First-principles data

orthorhombic potassium triniobate (space group No. 63), hafnium substitutional on niobium, site 4c at 0 0.76 0.25
functional: r²SCAN with HSE06 band edges
ZPL energy for electron capture by the 0 charge state: 2.86 eV
dFC (electron capture, initial charge state 0): 1.22 eV
mean phonon energy Eph for capture of an electron by the 0 charge state: 53 meV
lower-bound estimate of the Huang–Rhys parameter S for electron trapping in charge state 0: 22.9
classical NMP barrier (e⁻ capture, initial charge state 0): 0.56 eV
vertical emission energy for radiative electron capture by the 0 state: 1.65 eV